Computed values

Crystal, Space group, Case, Functional, Remark, Result
rhombohedral Mg3Ni5O8, R-3m, "Cr(Ni) defect (site 1 of 3), 1 in 10", HSE06, not the ground state; doubtful: it includes the strain energy of another functional's geometry, energy of substitution 0.4 eV
Pb7Se6Te, C2/m, "(100) surface, 13.6 Å film", r2SCAN+SOC, -, CBM depth below vacuum 4.0 eV
MgCoCuO4, Imma, "neutral Co vacancy, 28-atom cell, from the pure elements", AM05, doubtful: it includes the strain energy of another functional's geometry, formation enthalpy 5.1 eV
RbTlCdSe2, C2/m, "P substituting for Se (3-fold site), 1 in 12", r2SCAN+D4, -, total magnetic moment per cell 1 Bohr magnetons; largest atomic spin magnetic moment 0.379 Bohr magnetons
MnAl2Ge, -, "(001) film, about 8 Å thick (on the ordered crystal's own axes), with Ga for the outermost Al", PBEsol+DMFT, -, calculated Eg 0.0 eV
Mg2In5Bi, Pbam, "(100) surface, 13.6 Å film", PBEsol, -, average distance from each atom to its closest neighbor 3.080 angstrom; extent of the slab's atomic coordinates along the surface normal 12.41 angstrom; minimum distance between any two atoms 2.993 angstrom
tetragonal Nb6WPt, I4/mmm, -, r2SCAN, -, DOS within ~0.2 eV of EF 0.722 states/eV per atom
tetragonal SrIr2Si2, I4/mmm, -, HSE06, -, DOS within ~0.2 eV of EF 0.212 states/eV per atom